SnGeO3 (R-3)
functional: rVV10
average volume per atom: 15.3 Å³ per atom